Si0.5Ge0.5(100)-(2×1), with one F on each dimer atom, etch step (*Si)GeF3 + F2(g) → *SiF + GeF4(g) (F2 breaking the last Ge-Si back bond; once the site has reacted with 2 F2), at a site where one Ge atom starts bonded to F at 1.70, F at 1.74, F at 1.75, Si at 2.38 Å, 1.22 nm² cell by r2SCAN+rVV10 (remark: not checked against measurements; one random arrangement of the alloy) => E_ads before reaction (negative = bound) -0.18 eV
theta-aluminum(III) oxide (space group C2/m), Mg_Al–Ga_Al center, charge +1, spin 1, on the Al site with 4 O at a mean 1.77 Å and the Al site with 6 O at a mean 1.93 Å, about C1 symmetry, nucleus: Al with 4 O at 1.73 to 1.83 Å, 3.56 Å from the atom with the most spin by PBEsol on HSE06 geometries (remark: the isotropic part lacks core polarization) => isotropic hyperfine parameter a for ²⁷Al -7.51 MHz, ²⁷Al dipolar hyperfine coupling b (A∥ = a_iso + 2b) 0.30 MHz
AlCl3 on Al/Ni-terminated NiAl(110) with 8.5 preadsorbed CO per nm², A = 0.94 nm² by optB88-vdW//rev-vdW-DF2 (remark: the same calculation in rev-vdW-DF2 missed its lab check on clean surfaces; it binds differently on the clean surface) => adsorption energy penalty vs. the clean surface (positive = weaker binding) 0.91 eV
N3Ta4 (space group I4/mmm), Cu_Ta, rocksalt superstructure with ordered vacancies, minimum over the inequivalent sites by optB86b-vdW on r2SCAN geometries (remark: not checked against measurements) => defect formation energy of dissolved Cu, chemical potentials fixed by bulk Cu and bulk Ta 1.82 eV
Ru(CO)4* → Ru(CO)3* + CO* on NH/Ru(0001) (NH precoverage = 7.9 nm⁻²), A = 1.02 nm² by rev-vdW-DF2 (remark: this method missed its lab check on clean surfaces' barriers; the layer rearranges into a higher form than its reference, and a lower one may exist; the clean surface's value is doubtful) => transition-state destabilisation relative to the clean surface, both energies referenced to the gas (positive = less stable) 0.60 eV
polar Pca2_1 ZrO2(001) slab between the Ti faces of two TiN(111) electrodes shorted together, 8 cation planes thick, rock-salt TiN strained to fit the film, abrupt single-domain model, polarization counted from cubic fluorite, with 1/2 F added for each outermost cation at its top interface, polarized toward the top interface by TASK on r2SCAN+rVV10 geometries (remark: not checked against measurements; a band edge is near the Fermi level in r2SCAN+rVV10, so carriers may spill into the film in the reference capacitor; electrons in the film probably pin an interface's barrier in the reference capacitor) => shift in the top-electrode electron injection barrier, referenced to the stoichiometric interface 0.85 eV
gas-phase dissociation Nb(SiMe3)Cl4⁺ (rearranged) → Nb(SiMe3)Cl3⁺ + Cl by ωB97M-V//ωB97X-D3(BJ) (remark: not checked against measurements; a ground state's spin is unsure) => energy of dissociation at 0 K 3.87 eV
indium monophosphide (space group F-43m), Be_i at the In-terminated core of the 90° Shockley partial, Burgers vector 1/6⟨112⟩, line along ⟨110⟩, glide plane (111), core structure: glide set, with the double-period reconstruction, one defect per 16.7 Å of line by r2SCAN meta-GGA => shortest interatomic distance to Be at the core in charge state +2 2.16 angstrom, Löwdin atomic charge of Be at the dislocation core (defect charge state +2) 1.38 e, distance of the lowest-energy site from the dislocation core centre, charge state +2 3.6 angstrom, excess Voronoi cell volume in the defect-free core at its preferred segregation site (charge state +2) 1.8 %
rutile tin(IV) oxide, Cr_Sn, charge +1, spin 1/2, about D2h symmetry, nucleus: Sn with 6 O at 2.06 to 2.09 Å, 5.87 Å from the atom with the most spin, mean of 4 alike by DD-PBE0 on HSE06 geometries (remark: the ground state is unsure; the isotropic part lacks core polarization) => ¹¹⁹Sn isotropic hyperfine parameter -13.5 MHz, anisotropic part (A∥ − a)/2 of the ¹¹⁹Sn hyperfine interaction -0.34 MHz
gaseous W(CO)5(CNMe), name: pentacarbonyl(methyl isocyanide)tungsten by G0W0@ωB97X-D3(BJ)//ωB97X-D3(BJ) (remark: not checked against measurements) => binding energy of occupied level 1, counted from the highest, with levels of like energy grouped 7.5 eV, binding energy of occupied level 2, counted from the highest, with levels of like energy grouped 7.7 eV, binding energy of occupied level 3, counted from the highest, with levels of like energy grouped 13.0 eV, binding energy of occupied level 4, counted from the highest, with levels of like energy grouped 13.1 eV, binding energy of occupied level 5, counted from the highest, with levels of like energy grouped 13.6 eV, binding energy of occupied level 6, counted from the highest, with levels of like energy grouped 14.9 eV
anatase-type TiO2 with Ti-site co-doping by 2 In and 1 W per 16 formula units, most stable configuration found, fully relaxed cell, C2 symmetry, ideal anatase axes with a ≤ b by DFT-LDA (remark: not checked against measurements; includes local shifts around the defects) => mean polar displacement Δ_Ti along a 0.005 angstrom, site-averaged Ti polar displacement δb 0.005 angstrom, average c-axis polar displacement of titanium atoms 0.000 angstrom
CuAu-type In0.5Ga0.5As, v_As–Be_Ga center, In and Ga in alternate (001) planes (the real alloy is mostly random), charge +2, Cs symmetry, local vibrational mode: the highest of 3, mainly a stretch of As-Be by r2SCAN meta-GGA => vibrational frequency in the harmonic approximation 541 cm^-1, harmonic vibrational frequency (64-site supercell, single k-point) 540 cm^-1
monoclinic gallium sesquioxide, v_O–N_O center, at O sites with 4 Ga neighbors (average 2.01 Å) and 4 Ga neighbors (average 2.01 Å), spin moment 1 μB in the +2 charge state and 0 μB in the +1 charge state, with the +2 charge state in a metastable structure by HSE06 hybrid DFT (remark: such values missed their lab check) => Franck–Condon relaxation energy in charge state +2 after a vertical transition from charge state +1 1.29 eV, HR factor, q = +2, starting at the q = +1 geometry 37, ħω_eff, charge state q = +2, along the +2/+1 configuration coordinate 30 meV, Franck–Condon relaxation energy in charge state +1 after a vertical transition from charge state +2 1.60 eV, HR factor, q = +1, starting at the q = +2 geometry 36, ħω_eff, charge state q = +1, along the +2/+1 configuration coordinate 41 meV
4H-carborundum, v_Si–S_C center, 4H polytype, charge -2, on the Si site with 4 C at 1.88 to 1.89 Å and the C site with 4 Si at 1.88 to 1.90 Å, atom: S with 3 Si at 2.17 to 2.19 Å, part of the defect by HSE06 ΔSCF on r2SCAN geometries (remark: such values missed their lab check, which had only other elements) => ΔEB(S 2p) relative to S_C (q = +2) -2.54 eV
wurtzite aluminium nitride (space group P6_3mc), Sb_N, charge -1, spin 1/2, about Cs symmetry, nucleus: Sb with 4 Al at 2.36 to 2.41 Å, part of the defect, 2.41 Å from the atom with the most spin by DD-PBE0 on HSE06 geometries (remark: the sign means little, as η is near 1) => ¹²¹Sb quadrupolar coupling constant CQ -60.3 MHz
gas-phase ligand-exchange TS for HfI4 + SiH2Cl2 → HfHI3 + SiHCl2I, singlet PES by ωB97X-D3(BJ) => distance between the Si and I atoms of the bond being made 2.67 angstrom, Mayer bond order of the incipient Si···I bond 0.73
hydroxylated monoclinic ZrO2(-111) surface (4.5 bridging OH/nm²), C atom (bonded to 3 H and C) of intact adsorbed RuCpEt(CO)2, adsorbed at a surface density of 0.75 × 10¹⁴ per cm² by r2SCAN ΔSCF on r2SCAN+rVV10 geometries (remark: its lab check passed, but had no case like this) => C 1s binding energy (referenced to the vacuum level of the adsorbate-free surface, calibrated to one measured line) 289.84 eV
amorphous GaZnO_x (Ga/Zn = 2/1), Ga atom (bonded to 4 O; 3.62 Å from the defect) at an O vacancy (charge 0; the missing O was bonded to 2 Ga and 1 Zn; nearest metals Ga at 1.2 Å, Ga at 1.5 Å, Zn at 2.7 Å, Ga at 3.5 Å and Zn at 3.6 Å) by LAK on r2SCAN geometries (remark: such values missed their lab check; a learned potential made the glass; includes a lasting rearrangement of the glass) => ⁷¹Ga C_Q -28.9 MHz
ordered In0.25Al0.75As (space group P-43m), Re_In, chemically ordered alloy by DD-RSH-CAM (remark: spin-orbit coupling matters here, and is left out; less sure for a partly filled d or f shell) => (0/+1) CTL above the VBM 0.72 eV, (0/+1) CTL below the CBM 1.54 eV, (-1/0) CTL above the VBM 1.64 eV, (-1/0) CTL below the CBM 0.62 eV
Si(111)–Si3N4 interface, interstitial H (charge +1; 3.3 Å into the amorphous Si3N4 from the interface; nearest its centre are H at 0.0 Å, N at 1.0 Å and H at 1.6 Å) in a stack by PBEsol on HSE06 geometries (remark: atoms' shifts narrowly missed their lab check; one small model of the interface) => initial-state N 1s BE with the defect minus that without it, for one atom 3.1 Å from the defect center 0.61 eV, initial-state Si 2p BE with the defect minus that without it, for one atom 3.1 Å from the defect center 0.52 eV, initial-state Si 2p BE with the defect minus that without it, for one atom 3.3 Å from the defect center 0.43 eV
H-covered Si(110) surface, apart from the reacting sites, reaction AsH2C(CH3)3(g) → AsHC(CH3)3* + H* (dissociative adsorption) at two top atoms that face each other across a trough (bare Si and bare Si), surface supercell of 1.25 nm² by RPBE//r2SCAN+rVV10 (remark: not checked against measurements; that state lies past the path's highest saddle) => E_ads before reaction (negative = bound) -0.31 eV
copper dialuminide (space group I4/mcm), random distribution of interstitial boron, concentration of 11.9 per 100 host sites by DFT (PBEsol) (remark: the interstitials may not be on their most stable site) => density 4.36 g/cc, volume change relative to the perfect crystal with the same number of lattice sites (uncertainty at least 0.5 percentage points) 6.5 %
surface reaction TiI4(ads) + SiCl3(ads) → TiI3(ads) + SiCl3I(ads) on Si/Ti-terminated Ti5Si3(0001) by RPBE//rev-vdW-DF2 (remark: the program warned about an electronic state; the barrier may be too low, as DFT didn't follow the whole path) => activation energy Ea (reference: reactants adsorbed separately) 1.65 eV
Q³ α-cristobalite SiO2(101) surface (4.9 SiOH nm⁻²), band of the bend of CH bonded to two C (mixed with the C-C stretch of CH bonded to two C; the highest in wavenumber of 8 such; one mode per cell) at the reacting site after the step O-H* + SiPh(OMe)3 → O-SiPh(OMe)2* + MeOH, simulation cell of 1.6 nm² by DFT (PBEsol) (remark: not checked against measurements; another conformer than in r2SCAN+rVV10; the product may have lower forms) => surface-normal component of the infrared intensity per cell 3.1 km/mol
reaction MoCp2Cl2* + SiH3* → MoCp2Cl* + SiH3Cl* on Mo(110) by harmonic transition-state theory on optB88-vdW//rev-vdW-DF2 (remark: the same calculation in rev-vdW-DF2 missed its lab check on barriers; an adsorbate's ring lies on the surface, and has nearly left its metal; the barrier may be far too high, as the path may not begin at the reactant's lowest pose; only an estimate, as no saddle converged) => log10 of the reverse rate constant in s⁻¹ at 300 °C, per site at unit coverages -20.2
bilayer of PtSSe (Se-Pt-S from the bottom) on H-MoTe2 in AbA BaC stacking, sites labeled bottom to top, uppercase for anions and lowercase for cations, strained to the same lattice parameter by rev-vdW-DF2 (remark: not checked against measurements; sensitive to the choice of valence shells) => van der Waals gap (distance between facing atomic planes) 3.247 angstrom
dissociation of adsorbed SiCl4 into adsorbed SiCl3 and Cl on Rh(100) by harmonic transition-state theory on rev-vdW-DF2 (remark: this method missed its lab check on barriers; the saddle is mainly another motion than the bond's breaking; further bonds break past the saddle) => log10 of the rate constant of the forward reaction in s⁻¹ at 200 °C 11.5, log10 of the rate constant of the forward reaction in s⁻¹ at 300 °C 11.6, log10 of the rate constant of the forward reaction in s⁻¹ at 400 °C 11.7, log10 of the reverse rate constant in s⁻¹ at 300 °C, per site at unit coverages -7.6, log10 of the reaction probability per gas-surface collision at 300 °C 0.0
reaction SiH3Cl* → SiH3* + Cl* on Ni-terminated δ-Ni2Si(100) (axes b < a < c) precovered with 2.9 PF3 per nm², A = 1.05 nm² by rev-vdW-DF2 (remark: this method missed its lab check on clean surfaces' barriers; the layer rearranges into a higher form than its reference, and a lower one may exist; the barrier may be too high, as the path starts above the reactants' lowest state) => transition-state energy relative to the separately adsorbed products 1.06 eV
AgLaP2Se6 monolayer, CuInP2S6 structure type, P down, relaxed from a polar starting geometry by PBEsol with spin-orbit coupling (remark: not checked against measurements) => valence band maximum at the Γ point with respect to the top-surface vacuum level -5.782 eV, conduction band minimum at Γ relative to the top vacuum level -4.210 eV
solid Mn(C7H11)(PMe3)(CO)2 (C7H11 has SMILES C=C(C)[CH-]C(=C)C), orthorhombic molecular crystal, Pnma (No. 62), Z = 4 by rev-vdW-DF2 => Mn-C bond length (avg.) 2.048 angstrom, Mn-P bond length (avg.) 2.221 angstrom, min. intermol. O-H dist. 2.56 angstrom, min. intermol. C-H dist. 2.86 angstrom, closest intermolecular H···H contact 2.35 angstrom
formation of Al(CH3)Cl* and CH3* from Al(CH3)2Cl* on the Al/Sc-terminated (111) facet of Al3Sc already carrying 10.3 Sc adatoms per nm², A = 1.16 nm² by optB88-vdW//rev-vdW-DF2 (remark: the same calculation in rev-vdW-DF2 missed its lab check on clean surfaces' barriers; the barrier may be too high, as the path starts above the reactants' lowest state; the clean surface's value is doubtful) => transition-state destabilisation relative to the clean surface, both energies referenced to the gas (positive = less stable) -1.36 eV
reaction Ni(acac)2(g) + 2 BH3(g) → Ni(s) + 2 BH2OC(CH3)(CHC(CH3)(O))(g) + H2(g), acac: acetylacetonate by r2SCAN+rVV10//rev-vdW-DF2 (remark: this method missed its lab check, putting depositions too far uphill) => electronic reaction energy ΔEr -3.90 eV, reaction free energy ΔG(T = 200 °C, pi = 1 bar for each gas) -3.74 eV, reaction free energy ΔG(T = 300 °C, pi = 1 bar for each gas) -3.72 eV, reaction free energy ΔG(T = 400 °C, pi = 1 bar for each gas) -3.70 eV